Calculated properties

## monoclinic HfO2 in P21/c, C on O's site next to interstitial Cu, charge 0, at a 4-fold site of O, C1 symmetry
RPBE at r2SCAN's lattice results
C–Cu bond length at the defect: 1.871 Å